Calculated properties

compound	space group	case	method	result
hexagonal Zr2CoAs2	P63/mmc, #194	-	revTPSS	density of states within about 0.2 eV of the Fermi level 0.407 states/eV per atom; largest spin moment on one atom 0.634 μB
hexagonal Ru9Pt	P-6m2, #187	at p = 5 GPa	GGA-PBEsol	density of states within about 0.2 eV of the Fermi level 0.835 states/eV per atom
tetragonal WV4	I4/m, #87	at the lattice parameters of WCr4	GGA-PBEsol	density of states within about 0.2 eV of the Fermi level 1.200 states/eV per atom
hexagonal Sn4C2AsSe	P-6m2, #187	-	r2SCAN+rVV10	density of states within about 0.2 eV of the Fermi level 0.220 states/eV per atom